Calculated properties

orthorhombic BaNO2Ta [Pmc2_1]
functional: r2SCAN+rVV10
average volume per atom: 13.9 Å³ per atom

marcasite-type OsTe2
functional: DFT (r2SCAN)
mass density: 10.61 g cm⁻³
energy relative to the most stable decomposition products: -146 meV/atom
atomization energy per atom: 4.37 eV atom⁻¹